First-principles data

Formula & Symmetry & Case & Functional & Remark & Energy of formation [eV] \\
\hline
SrPdIn & P$\bar{6}$m2, #187 & neutral palladium vacancy, 36-atom cell, from the pure elements & BEEF-vdW & doubtful: it includes the strain energy of another functional's geometry & 1.20 \\
Nb$_{2}$CN & Cmc2$_{1}$, #36 & neutral carbon antisite on the nitrogen site, 32-atom cell, from the pure elements & DFT (PBEsol) & - & 2.39 \\
GaAlSeS & P$\bar{3}$m1, #164 & neutral gallium vacancy, 32-atom cell, from the pure elements & rVV10 & doubtful & 1.35 \\
Hf$_{6}$IrSb$_{2}$ & P31m, #157 & neutral hafnium vacancy (13-fold site), 27-atom cell, from the pure elements & r2SCAN+D3(BJ) & - & 2.77 \\
PdNb$_{2}$Se$_{6}$ & C2/m, #12 & neutral selenium vacancy (site 1 of 3), 45-atom cell, from the pure elements & HSE06+D3(BJ) & doubtful: it includes the strain energy of another functional's geometry & 3.13 \\
CoNi$_{6}$Ge$_{4}$ & P3m1, #156 & neutral germanium vacancy (next to 10 Ni), 33-atom cell, from the pure elements & rev-vdW-DF2 & doubtful: it includes the strain energy of another functional's geometry & 0.75 \\
VMnIr$_{2}$ & P4/mmm, #123 & neutral iridium vacancy, 32-atom cell, from the pure elements & SevenNet-l3i5 (machine-learned potential) & - & 2.53 \\
RhPt$_{3}$Sb$_{8}$ & R$\bar{3}$, #148 & neutral platinum vacancy, 24-atom cell, from the pure elements & PET-OMAD-S (machine-learned potential) & - & 3.15 \\